sulfur diffusing along a symmetric Σ3 (112)[1$\bar{1}$0] tilt boundary in FCC rhodium by DFT (r2SCAN) (remark: this method missed its lab check) => diffusion activation energy along [1$\bar{1}$0], including any defect formation 0.75 eV, diffusion activation energy along [11$\bar{1}$], including any defect formation 2.23 eV, change in diffusion activation energy from bulk to boundary (direction of lowest activation energy) -1.42 eV, activation energy in the easiest direction minus the bulk value, plus the segregation energy -2.65 eV
ruthenium diffusing along a symmetric Σ3 (111)[1$\bar{1}$0] tilt boundary in FCC copper by RPBE (remark: the same calculation in r2SCAN missed its lab check) => diffusion activation energy along [1$\bar{1}$0], including any defect formation 2.14 eV, diffusion activation energy along [11$\bar{2}$], including any defect formation 2.14 eV, change in diffusion activation energy from bulk to boundary (direction of lowest activation energy) -0.06 eV, activation energy in the easiest direction minus the bulk value, plus the segregation energy -0.05 eV
grain-boundary diffusion of Zn along the (11$\bar{2}$1)[1$\bar{1}$00] symmetric tilt boundary of hcp Ru by DFT (PBEsol) (remark: the same calculation in r2SCAN missed its lab check) => diffusion activation energy along [1$\bar{1}$00], including any defect formation 3.43 eV, diffusion activation energy along [11$\bar{2}$$\bar{6}$], including any defect formation 3.43 eV, change in diffusion activation energy from bulk to boundary (direction of lowest activation energy) -1.55 eV, activation energy in the easiest direction minus the bulk value, plus the segregation energy -2.18 eV